First-principles data

crystal & symmetry & case & theory & remark & result & experiment \\
\hline
NaCl-type YAs & - & - & LAK & doubtful & density of states within about 0.4 eV of the Fermi energy 0.068 states/eV per atom & - \\
LaPb$_3$ & No. 221 & - & LDA (VWN) & - & density of states within about 0.4 eV of the Fermi energy 0.628 states/eV per atom & - \\
Cu$_3$Ir & No. 221 & - & r2SCAN meta-GGA & - & density of states within about 0.4 eV of the Fermi energy 0.657 states/eV per atom & - \\
ZrOs2 & P63/mmc & - & DFT (PBE) & - & density of states within about 0.4 eV of the Fermi energy 0.888 states/eV per atom & - \\
TaNb & No. 221 & - & LAK & - & density of states within about 0.4 eV of the Fermi energy 1.251 states/eV per atom & - \\
Ti$_3$NbH$_8$ & No. 221 & - & MS2 & - & density of states within about 0.4 eV of the Fermi energy 0.454 states/eV per atom; formation energy referenced to the Fm$\bar{3}$m phases of TiH$_2$ and NbH$_2$ 2.634 meV atom⁻¹ & - \\
L12 LaSn3 & Pm-3m & - & DFT-LDA & doubtful & density of states within about 0.4 eV of the Fermi energy 0.526 states/eV per atom & - \\
TaMo & No. 129 & 2:2 superlattice & WC & - & density of states within about 0.4 eV of the Fermi energy 0.623 states/eV per atom & - \\
B2 CoAl & No. 221 & - & DFT (PBEsol) & - & density of states within about 0.4 eV of the Fermi energy 0.426 states/eV per atom; Voigt–Reuss–Hill shear modulus 123.8 GPa; Hill Young's modulus E$_H$ 306.4 GPa; elastic constant C$_{11}$ 316.1 GPa; elastic constant C$_{12}$ 133.1 GPa; elastic constant C$_{44}$ 151.7 GPa & Young's modulus = 294 GPa (B2) \\
bcc V & - & - & DFT (PBEsol) & - & density of states within about 0.4 eV of the Fermi energy 1.632 states/eV per atom & - \\
Ni$_3$OsAl$_4$ & No. 229 & - & rSCAN & - & density of states within about 0.4 eV of the Fermi energy 0.378 states/eV per atom; formation energy referenced to the Pm$\bar{3}$m phases of OsAl and NiAl -22.13 meV atom⁻¹ & - \\